formula & symmetry & case & functional & remark & surface energy γ [J/m2] \\
\hline
NbPd$_{7}$ (114) & I4/mmm & - & r²SCAN & - & 1.67 \\
Ba$_{2}$CuGeSi$_{2}$ (111) & Fmmm & - & r²SCAN & - & 0.68 \\
HfNZr$_{4}$ (71$\bar{1}$) & C2/c & - & r²SCAN & - & 2.03 \\
Co$_{6}$Ge$_{6}$Sc (11$\bar{2}$2) & P6/mmm & - & r²SCAN & - & 1.57 \\
BiCuMg$_{30}$O$_{32}$ (100) & P4/mmm & - & r²SCAN & may be polar & 0.86 \\
ScAlSi & P-62m & (30-32) surface & r²SCAN & - & 1.25 \\
AlBiCdTe (10$\bar{1}$4) & R3m & - & r²SCAN & - & 0.48 \\
anti-CdI2-type Ag$_{2}$F (01$\bar{1}$1) & - & - & r²SCAN & - & 0.61 \\